1. aqueous [Ge(OH)4] complex, four-coordinate tetrahedral, total spin 0: B3LYP-D4/C-PCM with 12 explicit outer waters d_avg(Ge–OH) 1.773 Å, average number of H-bonds donated to outer-shell waters 4, mean H-bond count with outer waters (solute as acceptor) 4.3